Computed values

Calculations on substitutional F on the C site at a pure-edge threading dislocation (b = a) in silicon carbide [P63mc] (polytype 4H, 1/3⟨11-20⟩(1-100) slip system, ξ = [0001], minimum-energy core among those found, linear defect density of 1 per 10.1 Å) with DFT (r2SCAN) yield a F nearest-neighbour distance at the dislocation core (q = 0) of 1.59 Å, a Löwdin Q(F), core site, charge state 0 of -0.47 e, a Hirshfeld magnetic moment of F at the dislocation core in charge state 0 of 0.05 Bohr magnetons, a lowest-energy site to core center distance (q = 0) of 0.8 Å and an excess Voronoi volume of its most stable site in the clean dislocation core, for charge state 0 of 17.8 %. Calculations on interstitial F at the perfect screw dislocation in germanium [Fd-3m] (Burgers vector 1/2⟨110⟩, line along ⟨110⟩, core structure: glide set, reconstructed with a double period, one defect per 16.1 Å of line) with DFT (r2SCAN) yield a nearest-neighbor distance of F in bulk, q = -1 of 2.42 Å and a Löwdin charge of F in the bulk, charge state -1 of -0.58 e.